DFT results

Compound	Space group	Theory	Result
monoclinic La4 Mg7 Sn6	C2/m, no. 12	DFT (r2SCAN)	average QTAIM charge of La 1.36 e; average QTAIM charge of Mg 1.42 e; average QTAIM charge of Sn -2.57 e
orthorhombic Ba2 O5 Sc1 Y1	Cmc21, no. 36	DFT (r2SCAN)	average QTAIM charge of Ba 1.52 e; average QTAIM charge of Y 2.17 e; average QTAIM charge of Sc 2.01 e; average QTAIM charge of O -1.44 e
tetragonal Fe2 Pd1 Rh1	P4/mmm, no. 123	DFT (r2SCAN)	average QTAIM charge of Fe 0.65 e; average QTAIM charge of Rh -0.69 e; average QTAIM charge of Pd -0.61 e
rhombohedral Cl6 In1 U1	R-3, no. 148	r²SCAN+U	average QTAIM charge of In 0.89 e; average QTAIM charge of U 2.53 e; average QTAIM charge of Cl -0.57 e
orthorhombic Cu3 Pd5	Fmmm, no. 69	DFT (r2SCAN)	average QTAIM charge of Pd -0.16 e; average QTAIM charge of Cu 0.27 e
C14H6AgN7O3	Cm	r²SCAN+rVV10	average QTAIM charge of Ag 0.69 e; average QTAIM charge of C 0.48 e; average QTAIM charge of O -0.57 e; average QTAIM charge of N -0.95 e; average QTAIM charge of H 0.15 e
monoclinic C6H24I2N4O2	P21/c, no. 14	r²SCAN+rVV10	average QTAIM charge of C 0.32 e; average QTAIM charge of H 0.27 e; average QTAIM charge of O -1.26 e; average QTAIM charge of N -1.13 e; average QTAIM charge of I -0.70 e
tetragonal Cr1 Hf2 Rh1	P4/mmm, no. 123	DFT (r2SCAN)	average QTAIM charge of Hf 1.21 e; average QTAIM charge of Cr -0.79 e; average QTAIM charge of Rh -1.63 e
Pd6Ge2As	P-62m	DFT (r2SCAN)	average QTAIM charge of Pd -0.15 e; average QTAIM charge of Ge 0.43 e; average QTAIM charge of As 0.07 e
hexagonal K3 Na1 O9 Os2	P63/mmc, no. 194	DFT (r2SCAN)	average QTAIM charge of K 0.89 e; average QTAIM charge of Na 0.89 e; average QTAIM charge of Os 2.70 e; average QTAIM charge of O -0.99 e
triclinic Ba2 Eu1 Np1 O6	P-1, no. 2	r²SCAN+U	average QTAIM charge of Ba 1.57 e; average QTAIM charge of Eu 1.87 e; average QTAIM charge of Np 2.70 e; average QTAIM charge of O -1.29 e
Sr3Hf2VO9	C2/m	r²SCAN+U	average QTAIM charge of Sr 1.63 e; average QTAIM charge of Hf 2.66 e; average QTAIM charge of V 2.25 e; average QTAIM charge of O -1.39 e
monoclinic O12 S3 Y2	C2/c, no. 15	DFT (r2SCAN)	average QTAIM charge of Y 2.40 e; average QTAIM charge of S 4.14 e; average QTAIM charge of O -1.43 e
orthorhombic Au1 Ga3 La1	Cmcm, no. 63	DFT (r2SCAN)	average QTAIM charge of La 1.55 e; average QTAIM charge of Au -1.27 e; average QTAIM charge of Ga -0.09 e
orthorhombic ordered CaPt3As0.5P0.5	Pmmn, no. 59	DFT (r2SCAN)	average QTAIM charge of Ca 1.49 e; average QTAIM charge of Pt -0.55 e; average QTAIM charge of As 0.11 e; average QTAIM charge of P 0.19 e
monoclinic Al2 Ge1 H2 O6	C2/c, no. 15	DFT (r2SCAN)	average QTAIM charge of Al 2.60 e; average QTAIM charge of Ge 2.51 e; average QTAIM charge of O -1.49 e; average QTAIM charge of H 0.62 e
tetragonal N2 Sn1 U2	I4/mmm, no. 139	DFT (r2SCAN)	average QTAIM charge of U 2.03 e; average QTAIM charge of Sn -1.01 e; average QTAIM charge of N -1.53 e
monoclinic Cs2 Ge1 O3	P21/c, no. 14	DFT (r2SCAN)	average QTAIM charge of Cs 0.85 e; average QTAIM charge of Ge 2.38 e; average QTAIM charge of O -1.36 e
tetragonal Be1 Ge2 N4 Zn1	I-4, no. 82	DFT (r2SCAN)	average QTAIM charge of Zn 1.10 e; average QTAIM charge of Be 1.73 e; average QTAIM charge of Ge 2.05 e; average QTAIM charge of N -1.74 e
orthorhombic Ge1 Rh2 Y6	Immm, no. 71	DFT (r2SCAN)	average QTAIM charge of Y 1.18 e; average QTAIM charge of Rh -2.39 e; average QTAIM charge of Ge -2.28 e
rhombohedral Pt1 Ru1	R-3m, no. 166	DFT (r2SCAN)	average QTAIM charge of Ru 0.17 e; average QTAIM charge of Pt -0.17 e
orthorhombic In1 Rh1 Zn1	Cmcm, no. 63	DFT (r2SCAN)	average QTAIM charge of Rh -0.83 e; average QTAIM charge of Zn 0.28 e; average QTAIM charge of In 0.55 e
La2Mg3In4	Cmce	DFT (r2SCAN)	average QTAIM charge of La 1.26 e; average QTAIM charge of Mg 1.32 e; average QTAIM charge of In -1.62 e
tetragonal H5 K3 Ni1	P4/mbm, no. 127	DFT (r2SCAN)	average QTAIM charge of K 0.80 e; average QTAIM charge of Ni 0.20 e; average QTAIM charge of H -0.52 e
ScGa7N8	Cm	DFT (r2SCAN)	average QTAIM charge of Sc 1.89 e; average QTAIM charge of Ga 1.64 e; average QTAIM charge of N -1.67 e
monoclinic Co3 Se2 Te2	C2/m, no. 12	DFT (r2SCAN)	average QTAIM charge of Co 0.41 e; average QTAIM charge of Te -0.16 e; average QTAIM charge of Se -0.45 e
tetragonal Ag3 Al1 Au12	P4/mmm, no. 123	DFT (r2SCAN)	average QTAIM charge of Ag 0.29 e; average QTAIM charge of Au -0.22 e; average QTAIM charge of Al 1.72 e
tetragonal Au2 Zn1 Zr3	P4/mmm, no. 123	DFT (r2SCAN)	average QTAIM charge of Zr 1.42 e; average QTAIM charge of Au -1.62 e; average QTAIM charge of Zn -1.02 e
C10H8CuN2O6V2	P-1	r²SCAN+rVV10	average QTAIM charge of N -1.32 e; average QTAIM charge of H 0.12 e; average QTAIM charge of Cu 1.24 e; average QTAIM charge of V 2.25 e; average QTAIM charge of C 0.20 e; average QTAIM charge of O -1.01 e
orthorhombic As1 Au1 Cu14	Amm2, no. 38	DFT (r2SCAN)	average QTAIM charge of Cu 0.05 e; average QTAIM charge of Au -0.55 e; average QTAIM charge of As -0.22 e
orthorhombic Cu5 Mg8 Y5	Pmma, no. 51	DFT (r2SCAN)	average QTAIM charge of Y 1.48 e; average QTAIM charge of Mg 0.86 e; average QTAIM charge of Cu -2.86 e
monoclinic Au3 Ge4	C2/m, no. 12	DFT (r2SCAN)	average QTAIM charge of Au -0.57 e; average QTAIM charge of Ge 0.43 e